Calculated properties

PBEsol run on CsKH2F4 (100) surface (space group I422), thickness t = 11.9 Å (remark: doubtful: the cells may differ in a second way, such as a distortion that only some of them made, so their differences needn't come from the stated change) finished: electron affinity = 1.15 eV
HSE06@PBE run on tetragonal AgGaS2 (110) surface, thickness t = 8.2 Å finished: electron affinity = 3.94 eV
LDA run on MoSe2, neutral Se monovacancy (V_Se) in a sheet, 36 atoms per supercell finished: electron affinity = 4.66 eV
PBE run on InAlO3 (11-20) surface (space group R3c), thickness t = 10.4 Å finished: electron affinity = 4.86 eV
HSEsol run on ZnS, (110)-oriented film, around 10 angstroms thick, outermost sulfur swapped out for selenium finished: electron affinity = 3.21 eV
LDA run on InGaAsSb (11-20) surface (space group R3m), thickness t = 4.4 Å finished: electron affinity = 3.88 eV
LDA run on GeBiSbTe4, two-dimensional structure (remark: doubtful) finished: electron affinity = 5.17 eV
PBE0 run on SnSiGe (010) surface (space group Cm), 8.4 Å layer with hydrogen surface passivation finished: electron affinity = 2.85 eV
PBE0@PBE run on BiSbTe3 (space group P21/m), two-dimensional structure, 2-layer stack finished: electron affinity = 3.97 eV
HSE06 run on vacancy-ordered double perovskite Cs2TiCl6 (111) surface, thickness t = 5.9 Å finished: electron affinity = 3.83 eV
vdW-DF2 run on Ta2O5 (010) surface (space group Cmmm), thickness t = 13.1 Å finished: electron affinity = 4.75 eV [measured: Ta2O5 (phase not stated): electron affinity 3.3 eV]
r2SCAN run on Sr2TiSnO6 (100) surface (space group I4/m), thickness t = 5.6 Å finished: electron affinity = 2.04 eV
optB88-vdW run on zinc-blende GaAs (110) surface, thickness t = 4.1 Å finished: electron affinity = 3.95 eV [measured: electron affinity 4.07 eV (single crystal, (110) face, photoelectric threshold minus gap)]
PBEsol+D3 run on BiSbSe2Te (space group R-3m), two-dimensional structure, 3-layer stack finished: electron affinity = 4.90 eV
HSE06 run on LiCuClBr (space group P3m1), (11-20) surface, 5.8 Å film finished: electron affinity = 2.36 eV
HSE03 run on InAs (001) surface (space group Pa-3), thickness t = 7.5 Å (remark: doubtful: the cells may differ in a second way, such as a distortion that only some of them made, so their differences needn't come from the stated change) finished: electron affinity = 3.85 eV [measured: InAs (F-43m): electron affinity 4.88 eV]